[DFT-PBE] VNiSi (space group F-43m): density of states within about 0.2 eV of the Fermi energy = 1.300 states/eV per atom, avg. Fermi velocity vF = 1.439 10⁵ m/s, near-EF spin polarization = 80.12 %, maximum spin magnetic moment on a single atom = 0.746 μ_B